DFT results

With DFT-PBEsol, we obtain for the band of the antisymmetric Mo-Cl stretch of Cl bonded to Mo (one mode per cell) at the reacting site after the step O-MoCl4* + H2S → O-MoCl3(SH)* + HCl (earlier: MoCl5 binds at O-H and loses Cl as HCl) on α-cristobalite SiO2(101) with 4.9 single silanols per nm² (1.6 nm² cell) (remark: not checked against measurements; the product may have lower forms; less sure, as it couples to atoms that were held) an infrared intensity (per cell, field normal to the surface) of 2.4 km/mol.